Computed values

With DFT-PBEsol, we obtain for a neutral Cu vacancy in CaAu10Cu2 [P-1] (26-atom cell, from the pure elements) a defect formation energy of 0.88 eV.
Calculations on the point defect Ti_i^{0} in Ti3N [R-3c, No. 167] (32-atom cell, Ti-rich) with rMS-RPBEl (remark: doubtful: it includes the strain energy of another functional's geometry) yield a defect formation energy of 4.55 eV.
Calculations on the point defect P_i^{0} in InGaAl2P4 [I-4, No. 82] (32-atom cell, from the pure elements) with r2SCAN+D3(BJ) yield a defect formation energy of 3.52 eV.
With optB88-vdW, we obtain for the point defect v_Hf^{0} in Hf2NbAg [P4/mmm, No. 123] (32-atom cell, from the pure elements) (remark: doubtful: it includes the strain energy of another functional's geometry) a defect formation energy of 2.70 eV.
With DFT-r2SCAN, we obtain for the point defect Ru_Al^{0} (site 1 of 2) in Ba2RuAlO6 [R-3m, No. 166] (40-atom cell, from the pure elements) (remark: not the ground state) a defect formation energy of 5.07 eV.
Calculations on the point defect Al_P^{0} (next to 2 Al and 2 Ga) in Ga4AlP4As [I-4m2, No. 119] (50-atom cell, from the pure elements) with DFT-PBEsol yield a defect formation energy of 3.78 eV.
With DFT-PBEsol, we obtain for a neutral Al vacancy (site 1 of 3) in Sr2AuAg3Al4 [P-4m2] (30-atom cell, from the pure elements) a defect formation energy of 1.36 eV.
With rMS-RPBEl, we obtain for the point defect O_i^{0} in Hf4GePN2 [P-6m2, No. 187] (32-atom cell, from the pure elements) (remark: doubtful: it includes the strain energy of another functional's geometry) a defect formation energy of -1.73 eV.